r²SCAN+rVV10 shifted to the HSE06 gap gives tetragonal TlInSe2 a computed excess of the optical onset over the energy gap of 1.16 eV, a photon energy at which the direct absorption coefficient reaches 10 μm⁻¹ of 2.68 eV, an α at 589 nm (direct transitions only) of 0.42 per μm and a photovoltaic efficiency limit of a 0.5 μm film from direct optical transitions of 9.2 %.

r²SCAN shifted to the HSE06 gap+SOC predicts that K6 Po2 Se1 (Immm) has a computed excess of the optical onset over the energy gap of 0.15 eV, a photon energy at which the direct absorption coefficient reaches 10 μm⁻¹ of 3.06 eV, an α at 589 nm (direct transitions only) of 2.0 per μm and a photovoltaic efficiency limit of a 0.5 μm film from direct optical transitions of 20.7 %.

r²SCAN+U shifted to the HSE06 gap gives Cr3 F1 O12 Sr5 (P21) a computed excess of the optical onset over the energy gap of 0.04 eV, a photon energy at which the direct absorption coefficient reaches 10 μm⁻¹ of 4.88 eV, an α at 589 nm (direct transitions only) of 0.00 per μm and a photovoltaic efficiency limit of a 0.5 μm film from direct optical transitions of 9.8 %.

r²SCAN+rVV10 shifted to the HSE06 gap gives C14H8ClCuN4 (P2/c) a computed excess of the optical onset over the energy gap of 0.36 eV, a photon energy at which the direct absorption coefficient reaches 10 μm⁻¹ of 1.90 eV and a photovoltaic efficiency limit of a 0.5 μm film from direct optical transitions of 19.2 %.

r²SCAN shifted to the HSE06 gap gives Cl3 H4 N1 Pd1 (P-4m2) a computed excess of the optical onset over the energy gap of 0.77 eV, a photon energy at which the direct absorption coefficient reaches 10 μm⁻¹ of 2.08 eV, an α at 589 nm (direct transitions only) of 34 per μm and a photovoltaic efficiency limit of a 0.5 μm film from direct optical transitions of 11.9 %.

r²SCAN shifted to the HSE06 gap predicts that Ba3 Ca1 Cu6 La2 O13 (Cm) has a computed excess of the optical onset over the energy gap of 0.46 eV, a photon energy at which the direct absorption coefficient reaches 10 μm⁻¹ of 2.89 eV, an α at 589 nm (direct transitions only) of 0.00 per μm and a photovoltaic efficiency limit of a 0.5 μm film from direct optical transitions of 12.4 %.

r²SCAN shifted to the HSE06 gap predicts that Bi4 La2 O9 (C2) has a computed excess of the optical onset over the energy gap of 0.39 eV, a photon energy at which the direct absorption coefficient reaches 10 μm⁻¹ of 3.65 eV, an α at 589 nm (direct transitions only) of 0.00 per μm and a photovoltaic efficiency limit of a 0.5 μm film from direct optical transitions of 6.7 %.

r²SCAN+U shifted to the HSE06 gap gives Ba2 Fe3 La1 O9 (P-3m1) a computed excess of the optical onset over the energy gap of 0.07 eV, a photon energy at which the direct absorption coefficient reaches 10 μm⁻¹ of 0.69 eV, an α at 589 nm (direct transitions only) of 34 per μm and a photovoltaic efficiency limit of a 0.5 μm film from direct optical transitions of 18.6 %.

r²SCAN+rVV10 shifted to the HSE06 gap predicts that Ag2 Be1 Se4 Sn1 (I-42m) has a computed excess of the optical onset over the energy gap of 0.00 eV, a photon energy at which the direct absorption coefficient reaches 10 μm⁻¹ of 1.78 eV, an α at 589 nm (direct transitions only) of 8.1 per μm and a photovoltaic efficiency limit of a 0.5 μm film from direct optical transitions of 24.0 %.

r²SCAN+rVV10 shifted to the HSE06 gap predicts that ordered Ag3Ta0.5Nb0.5Te4 (P-4m2) has a computed excess of the optical onset over the energy gap of 0.54 eV, a photon energy at which the direct absorption coefficient reaches 10 μm⁻¹ of 2.48 eV, an α at 589 nm (direct transitions only) of 0.17 per μm and a photovoltaic efficiency limit of a 0.5 μm film from direct optical transitions of 13.9 %.

r²SCAN+rVV10 shifted to the HSE06 gap predicts that Cs2 Hg1 Te2 (I4/mmm) has a computed excess of the optical onset over the energy gap of 0.58 eV, a photon energy at which the direct absorption coefficient reaches 10 μm⁻¹ of 3.27 eV, an α at 589 nm (direct transitions only) of 0.00 per μm and a photovoltaic efficiency limit of a 0.5 μm film from direct optical transitions of 4.9 %.

r²SCAN shifted to the HSE06 gap predicts that Ag3 O4 V1 (I-42m) has a computed excess of the optical onset over the energy gap of 0.98 eV, a photon energy at which the direct absorption coefficient reaches 10 μm⁻¹ of 3.95 eV, an α at 589 nm (direct transitions only) of 0.00 per μm and a photovoltaic efficiency limit of a 0.5 μm film from direct optical transitions of 6.9 %.